When Fe1 Mn2 Sn1(110) (space group No. 216) (4.2 Å film) is calculated with LDA, the electronic density of states near the Fermi level (within about 0.2 eV) is 1.141 states/eV per atom, the spin polarisation near the Fermi level is -51.09 % and the highest spin moment of any atom is 4.191 Bohr magnetons.